Calculated properties

Within r2SCAN+rVV10, Cl at an interstitial site in ordered Mg0.75Cd0.25Te (P-43m, cubic) (ordered alloy) (remark: the guest may have taken a host atom's site) is found to have a distance between Cl and its nearest neighbor Mg in the +1 charge state of 2.47 Å.